With DFT-PBEsol, we obtain for the (010) surface of Bi2S2Se in Immm (slab thickness = 8.3 Å) a specific surface energy of 0.29 J/m².